When FeMoAl (#164) is calculated with WC (remark: not the ground state; doubtful: it includes the strain energy of another functional's geometry), the ΔE_mix vs. P-3m1 Fe2Al and P-3m1 Mo2Al is 97.00 meV per atom.